Simulation summary

| Formula | Space group | Method | Cell volume per atom [A^3/atom] |
|---|---|---|---|
| Co3Sn2 | #166 | DFT (PBEsol) | 14.7 |
| ordered WSi1.5Ge0.5 | #38 | DFT (PBEsol) | 13.8 |